Computed values

[PBEsol on HSE06 geometries] wurtzite aluminum nitride (P6₃mc, hexagonal), B_Al–Sc_Al complex, charge +1, spin 1/2, about Cs symmetry, nucleus: Al with 4 N at 1.86 to 1.89 Å, 1.89 Å from the atom with the most spin, mean of 2 alike (remark: the isotropic part lacks core polarization): isotropic ²⁷Al hyperfine coupling a = -22.7 MHz, axial ²⁷Al hyperfine coupling b (A∥ = a + 2b) = 0.98 MHz
[PBEsol on HSE06 geometries] alpha-alumina (R3̄c, rhombohedral), point defect Cd_Al, charge +1, spin 1, about C3 symmetry, nucleus: Al with 6 O at 1.84 to 2.01 Å, 2.01 Å from the atom with the most spin (remark: the isotropic part lacks core polarization): isotropic ²⁷Al hyperfine coupling a = -5.52 MHz, axial ²⁷Al hyperfine coupling b (A∥ = a + 2b) = 0.16 MHz